Compound & Case & Method & Remark & Result \\
\hline
a free-standing (111) film of 5 cation layers cut from monoclinic (P21/c) Hf0.5Zr0.5O2 & Hf and Zr in alternate planes, with 1 HF taken up on each face per 49 Å² cell & r2SCAN+rVV10 & not checked against measurements & mean d(M–O_4c) at the surface 2.20 Å; average net atomic charge (Bader) of surface oxygen with 4 cation neighbors -1.34 e; avg. M–OH bond length (surface OH, bound to 2 cations) 2.14 Å; average q_Bader of surface OH bound to 2 cations -0.66 e \\
a free-standing (-111) film of 5 cation layers cut from monoclinic (P21/c) HfO2 & with 1 NH3 taken up on each face per 44 Å² cell & r2SCAN+rVV10 & not checked against measurements & mean d(M–O_4c) at the surface 2.18 Å; average net atomic charge (Bader) of surface oxygen with 4 cation neighbors -1.35 e \\
freestanding (111)-oriented ZrO2 thin film 5 cation layers thick, cut from the ferroelectric orthorhombic Pca2_1 phase & polar axis c, with 1 HF taken up on each face per 46 Å² cell & r2SCAN+rVV10 & not checked against measurements; it may have no barrier to the lower form; only metastable & mean d(M–O_4c) at the P⁻ surface 2.20 Å; mean QTAIM charge of O coordinated by 4 cations at the negative-polarization surface -1.34 e; average M–(μ_2-OH) bond length at the P− surface 2.17 Å; average net Bader charge of 2-fold cation-coordinated OH at the negative polar surface -0.67 e \\